DFT results

LDA predicts that a 2D sheet of ZnIn2S4 (zinc thioindate) (remark: doubtful) has a work function of 6.82 eV. rev-vdW-DF2 gives a 2D sheet of MoS2 (moly disulfide) an electron affinity of 4.34 eV.